Simulation summary

DFT (r2SCAN) predicts that a Nb-for-Ge substitution (NbGe) in rutile GeO$_2$ (space group P4$_2$/mnm) (total spin moment of 0 μB in the +1 charge state and 1 μB in the 0 charge state) (remark: such energies were too low in their lab check) has a vertical photoionization energy (electron release from charge 0) of 1.14 eV and a vertical emission energy if radiative (hole capture at charge 0) of 1.36 eV.
DD-r²SCAN gives a S-for-P substitution adjacent to H at an interstitial site (S$_{\mathrm{P}}$–H$_{\mathrm{i}}$) in zinc-blende GaP (space group F$\bar{4}$3m) (ground-state configuration in each charge state) (remark: the pair may not be bound; not checked against measurements) a relaxation volume (charge +2, Fermi level at the valence band top) of 14.6 Å³, a relaxation volume (charge +2, Fermi level at the conduction band bottom) of 8.8 Å³, a slope of the formation energy with tensile biaxial strain in the (001) plane (charge +2, Fermi level at the valence band top, minimum over orientations) of -95 meV/%, a slope of the formation energy with tensile biaxial strain in the (001) plane (charge +2, Fermi level at the valence band top, maximum over orientations) of -93 meV/%, a slope of the formation energy with tensile strain under uniaxial stress along [110] (charge +2, Fermi level at the valence band top, minimum over orientations) of -65 meV/% and a slope of the formation energy with tensile strain under uniaxial stress along [110] (charge +2, Fermi level at the valence band top, maximum over orientations) of -28 meV/%.